Simulation summary

Ga₇P₂As₃Sb₂ (R3m), using the In₇P₂As₃Sb₂ cell parameters; HSE06; calculated bandgap energy 0.0 eV